{"formula": "Cd5S2Se3", "sg": "C2", "case": "(100) surface, 9.5 Å film", "xc": "HSE06 hybrid DFT", "calculated direct band gap [eV]": 1.877}
{"formula": "YHOSe", "sg": "P21/m", "case": "(010) surface, 17.8 Å film", "xc": "r2SCAN meta-GGA", "calculated direct band gap [eV]": 2.817}